Formula; System; Method; Vacuum work function [eV]
WAsBr; nanosheet, +0.5% biaxial strain in its plane; LDA; 4.66